ωB97M-V//ωB97X-D3(BJ) predicts that the gas-phase dissociative electron attachment e⁻ + IrCp(py) → Ir(py)⁻ (as loosely held pieces) + Cp (py: pyridine) (remark: not checked against measurements; a ground state's spin is unsure) has a thermochemical threshold energy at 0 K of 4.58 eV.
ωB97M-V//ωB97X-D3(BJ) predicts that the gas-phase dissociative electron attachment e⁻ + NiCl2(NH3) → NiCl2⁻ + NH3 (remark: not checked against measurements) has a thermochemical threshold energy at 0 K of -1.77 eV.
r2SCAN-D4//ωB97X-D3(BJ) gives the gas-phase dissociative ionization e⁻ + Fe(CO)4(CNMe) → Fe(CO)3(CNMe) + CO⁺ + 2 e⁻ (CNMe: methyl isocyanide) (remark: the double hybrid and the other functionals disagree; a ground state's spin is unsure) a thermochemical threshold energy at 0 K of 15.73 eV.
ωB97M-V//ωB97X-D3(BJ) gives the gas-phase dissociative electron attachment e⁻ + ZnMe(NMe2) → Zn(NMe2) + CH3⁻ (remark: not checked against measurements) a thermochemical threshold energy at 0 K of 3.22 eV.
B2GP-PLYP-D3(BJ)//ωB97X-D3(BJ) gives the gas-phase ion-pair formation e⁻ + Me-amd → CH3NC(CH3)N⁺ (rearranged) + CH3⁻ + e⁻ (parent molecule: the neutral radical of the N,N'-dimethylacetamidinato ligand) (remark: not checked against measurements) a thermochemical threshold energy at 0 K of 9.65 eV.
PBE0-D3(BJ)//ωB97X-D3(BJ) gives the gas-phase ion-pair formation e⁻ + SiFBr2I → SiFBr2⁺ + I⁻ + e⁻ (remark: not checked against measurements) a thermochemical threshold energy at 0 K of 8.10 eV.
PBE0-D3(BJ)//ωB97X-D3(BJ) predicts that the gas-phase dissociative ionization e⁻ + MgCp → Mg + Cp⁺ + 2 e⁻ (remark: not checked against measurements) has a thermochemical threshold energy at 0 K of 10.24 eV.
B2GP-PLYP-D3(BJ)//ωB97X-D3(BJ) gives the gas-phase ion-pair formation e⁻ + AlMe2(OH2) → AlMe(OH2)⁺ + CH3⁻ + e⁻ (remark: not checked against measurements) a thermochemical threshold energy at 0 K of 8.56 eV.
PBE0-D3(BJ)//ωB97X-D3(BJ) predicts that the process e⁻ + (SiF₃)₂O → SiF₃O⁻ + SiF₃ (DEA, gas phase) (parent molecule: hexafluorodisiloxane) (remark: not checked against measurements) has a thermochemical threshold energy at 0 K of 1.88 eV.
B2GP-PLYP-D3(BJ)//ωB97X-D3(BJ) gives the gas-phase dissociative ionization e⁻ + AlMe(Me-amd) → AlMe⁺ + Me-amd + 2 e⁻ (Me-amd: N,N'-dimethylacetamidinato) (remark: not checked against measurements) a thermochemical threshold energy at 0 K of 11.18 eV.
PBE0-D3(BJ)//ωB97X-D3(BJ) predicts that the dissociative attachment of a free electron to NHF₂ (gas phase, products NF₂⁻ and H) (remark: not checked against measurements) has a thermochemical threshold energy at 0 K of 2.09 eV.
PBE0-D3(BJ)//ωB97X-D3(BJ) gives the dissociative attachment of a free electron to WSCl₂ (gas phase, products WCl₂⁻ and S) (remark: not checked against measurements; a ground state's spin is unsure) a thermochemical threshold energy at 0 K of 3.73 eV.
B2GP-PLYP-D3(BJ)//ωB97X-D3(BJ) gives the gas-phase dipolar dissociation e⁻ + Mo(CO)₂(N₂) → Mo(CO)₂⁻ + N₂⁺ + e⁻ (remark: not checked against measurements) a thermochemical threshold energy at 0 K of 15.69 eV.
B2GP-PLYP-D3(BJ)//ωB97X-D3(BJ) predicts that the dissociative (e,2e) ionization of gas-phase C₂H₅F to CH₃⁺ and neutral CH₂F (parent molecule: fluoroethane) (remark: this method's mean absolute error is over its lab check's limit) has a thermochemical threshold energy at 0 K of 13.60 eV.
B2GP-PLYP-D3(BJ)//ωB97X-D3(BJ) gives the gas-phase dissociative electron attachment e⁻ + TiCl3(OSiH3) → TiCl2(OSiH3) + Cl⁻ (remark: not checked against measurements) a thermochemical threshold energy at 0 K of 0.60 eV.
PBE0-D3(BJ)//ωB97X-D3(BJ) predicts that the gas-phase dissociative electron attachment e⁻ + TiH → Ti⁻ + H (remark: not checked against measurements) has a thermochemical threshold energy at 0 K of 2.17 eV.
CCSD(T)//ωB97X-D3(BJ) gives the gas-phase dissociative electron attachment e⁻ + BEt3 → BEt2⁻ + C2H5 (remark: not checked against measurements) a thermochemical threshold energy at 0 K of 3.89 eV.
ωB97M-V//ωB97X-D3(BJ) predicts that the gas-phase dissociative ionization e⁻ + SiCl2(SH) → SiCl2 + SH⁺ + 2 e⁻ (remark: not checked against measurements) has a thermochemical threshold energy at 0 K of 12.26 eV.
B2GP-PLYP-D3(BJ)//ωB97X-D3(BJ) gives dissociative electron attachment to gas-phase Ta(CF₃)Cl₄ forming CF₃⁻ and TaCl₄ (remark: not checked against measurements) a thermochemical threshold energy at 0 K of 0.53 eV.
PBE0-D3(BJ)//ωB97X-D3(BJ) gives the gas-phase DI channel e⁻ + CF₃CF=CH₂ → 2e⁻ + CF₃CFCH + H⁺ (parent molecule: 2,3,3,3-tetrafluoropropene) a thermochemical threshold energy at 0 K of 18.43 eV.
ωB97M-V//ωB97X-D3(BJ) predicts that the gas-phase ion-pair formation e⁻ + Al(O2CH) → Al⁺ + O2CH⁻ + e⁻ (remark: not checked against measurements) has a thermochemical threshold energy at 0 K of 7.68 eV.
ωB97M-V//ωB97X-D3(BJ) gives the gas-phase dissociative electron attachment e⁻ + c-C3F6O → C3F5O⁻ (SMILES FC(F)(F)[C]1OC1(F)F) + F (parent molecule: hexafluoropropylene oxide) (remark: not checked against measurements) a thermochemical threshold energy at 0 K of 2.42 eV.
r2SCAN-D4//ωB97X-D3(BJ) predicts that the gas-phase dissociative ionization e⁻ + TeH(CF3) → TeH⁺ + CF3 + 2 e⁻ (remark: not checked against measurements) has a thermochemical threshold energy at 0 K of 11.08 eV.
PBE0-D3(BJ)//ωB97X-D3(BJ) gives the reaction GaH₂(AsH₃)(g) + e⁻ → GaH₂⁺(g) + AsH₃(g) + 2e⁻ (remark: not checked against measurements) a thermochemical threshold energy at 0 K of 7.46 eV.